First-principles data

compound	space group	case	method	remark	result
the gas-phase protolysis SiH(CH3)3 + CH3C(O)OH → SiH(CH3)2(OC(CH3)(O)) + CH4	-	-	ωB97M-V//ωB97X-D3(BJ)	-	Eckart tunneling correction factor for the highest transition state at 100 °C 3.3; Eckart tunneling correction factor for the highest transition state at 200 °C 2; Eckart tunneling correction factor for the highest transition state at 300 °C 1.6; Eckart tunneling correction factor for the highest transition state at 400 °C 1.4
rutile SnO2	P42/mnm	Ga on Sn's site next to In on Sn's site, charge -1, spin 1/2, about Cs symmetry, nucleus: O with 1 Ga at 2.13 Å, 1 Sn at 2.16 Å and 1 In at 2.28 Å, with the most spin	r²SCAN on HSE06 geometries	in a test radical the isotropic part was over 25% off the all-electron value	¹⁷O isotropic hyperfine coupling constant -95.0 MHz; anisotropic ¹⁷O hyperfine coupling constant b (A∥ = a + 2b) -118 MHz